First-principles data

We ran r2SCAN+rVV10 on a gain peak (mostly the Si-O stretch of O bonded to Hf and Si) in the infrared difference spectrum (after less before, reacting groups only, field normal to the surface, 20 cm-1 line width) of the step O-H* + Hf(OEt)4 → O-Hf(OEt)3* + EtOH on α-cristobalite SiO2(101) slab bearing 4.9 single silanols (≡Si-OH) per square nanometer of surface (cell area 1.6 nm²) (remark: such values missed their lab check in r2SCAN+rVV10; the product may have lower forms) and found that its harmonic wavenumber is 1062 cm-1.